Task: estimate the PET-OMat-S (machine-learned potential) result for SrAg$_2$GeSi [I4mm].
Answer: bulk modulus 63 GPa

Experiment gives La2Te3 (I-43d) a band gap of 1.4 eV.
Q: What does HSEsol give for lanthanum sesquitelluride [Fddd]?
A: The computed smallest direct gap is 1.607 eV.

Q: What does PBEsol+DMFT give for Co$_8$Li$_3$ZnGe$_4$ [I4/mmm]?
A: The largest lasting moment of a d shell in the paramagnet is 0.145 μB, the largest instantaneous moment of a d shell is 1.362 μB and the mass enhancement of the quasiparticles is 1.471.

Q: What does rev-vdW-DF2 give for Cu2CrSe4 [I-42m] (+1% uniaxial strain along [001]) (remark: doubtful: the gap is so narrow that the bands may be crossed or inverted)?
A: The computed smallest direct gap is 0.320 eV.